DFT results

Formula, System, Theory, Remark, Average surface M–O_5c bond length [Å], Average Bader charge of surface O_5c [e], Average metal–OH bond length of surface μ_2-OH [Å], Average Bader charge on surface OH groups coordinated to 2 metal atoms [e], Average metal–OH bond length of surface μ_4-OH [Å], Average Bader charge on surface OH groups coordinated to 4 metal atoms [e]
freestanding MgO thin film with (210) surfaces and 16 cation layers derived from the Fm-3m rocksalt structure, "(2×1) surface cell of 39 Å², 2 H2O adsorbed per side", r2SCAN+rVV10, not checked against measurements, 2.06, -1.65, 2.02, -0.84, 2.10, -0.87